Computed values

| Compound | Case | Functional | Remark | Thermodynamic charge-state transition energy (0/-1) from the valence band top of GaAs [eV] | Energy from the 0/-1 defect transition level up to the GaAs CBM [eV] | Thermodynamic transition level ε(0/-1) relative to the valence band maximum of amorphous Al2O3 [eV] | Trap depth below the conduction band of amorphous Al2O3, 0/-1 transition [eV] |
|---|---|---|---|---|---|---|---|
| Ga_As near the Al2O3/As-terminated GaAs(001) interface | 1.5 Å into the GaAs from interface 2, the lower As-terminated (001) face of GaAs against Al2O3, at a site bonded to 1 Al + 1 As + 2 Ga | DFT-HSE06 | one site in one model; includes a wider rearrangement of the stack; this method missed its lab check | 0.68 | 0.57 | 4.33 | 1.11 |